1. bare Mo(110) versus amorphous Si3N4 with 4.3 NH2 and 4.3 NH per nm², initial uptake of MoCl5 after the inhibitor trimethoxy(phenyl)silane (100 Pa; a full layer wherever it stays), precursor at 10 Pa: transition-state theory on rev-vdW-DF2//r2SCAN+rVV10 (no better than guessing on published processes) (remark: this method missed its lab check on sticking probabilities; first steps on ideal surfaces, not a film's selectivity; one patch of a glass that a learned potential made; the slab has a lower form; this approach missed its lab check on selectivity; uptake on Mo(110) may be too high; uptake on Si3N4 may be too high) log10(R_Mo(110)/R_Si3N4) for uptake at 250 °C 0.0, log10(R_Mo(110)/R_Si3N4) for uptake at 400 °C 0.5